We ran RPBE on the Al-rich APB on (1 0 0) with R = 1/2[1 1̄ 1] in CsCl-type IrAl (remark: not checked against measurements) and found that its anti-phase boundary energy with μ_Al set to that of elemental aluminum is 0.579 J/m2. We ran DFT-PBEsol on the fault with a rigid-body translation of about [0.63 -0.63 0.5] originating from a 1/2[1 1̄ 1] antiphase domain boundary on (1 1 0) in CsCl-structure RuAl (remark: not checked against measurements; it slid to another displacement vector as it relaxed) and found that its E_APB is 0.595 J/m2. When the a fault with a vector of about [0.58 -0.66 0.5], which began as the Rh-rich antiphase boundary on (2 1 0) with displacement vector 1/2[1 -1 1] in CsCl-type RhAl is calculated with RPBE (remark: not checked against measurements; it slid to another displacement vector as it relaxed), the anti-phase boundary energy with μ_Al set to that of elemental aluminum is 2.403 J/m2. We ran DFT-PBEsol on the Sc-rich antiphase boundary on (1 0 0) with displacement vector 1/2[1 -1 0] in L12 Al3Sc (remark: not checked against measurements) and found that its anti-phase boundary energy with μ_Al set to that of elemental aluminum is 1.023 J/m2. We ran DFT-r2SCAN on the Sc-rich APB on (2 1 0) with R = 1/2[1 1̄ 1] in CsCl-type ScAl (remark: not checked against measurements) and found that its anti-phase boundary energy with μ_Al set to that of elemental aluminum is 0.852 J/m2. When the a fault with a vector of about [0.44 -0.38 0.5], which began as the Ni-rich antiphase boundary on (2 1 0) with displacement vector 1/2[1 -1 1] in CsCl-type NiAl is calculated with RPBE (remark: not checked against measurements; it slid to another displacement vector as it relaxed), the anti-phase boundary energy with μ_Al set to that of elemental aluminum is 1.398 J/m2. When the a fault with a vector of about [0.25 -0.5 0.25], which began as the Al-rich antiphase boundary on (1 0 1) with displacement vector 1/2[1 -1 0] in L12 Al3Lu is calculated with DFT-r2SCAN (remark: not checked against measurements; it slid to another displacement vector as it relaxed), the anti-phase boundary energy with μ_Al set to that of elemental aluminum is 0.366 J/m2. We ran DFT-r2SCAN on the Os-rich APB on (1 0 0) with R = 1/2[1 1̄ 1] in CsCl-type OsAl (remark: not checked against measurements) and found that its anti-phase boundary energy with μ_Al set to that of elemental aluminum is 1.964 J/m2. When the antiphase boundary on (1 0 0) with displacement vector 1/3[0 0 1] in C11b MoSi2 is calculated with DFT-PBEsol (remark: not checked against measurements), the E_APB is 2.125 J/m2.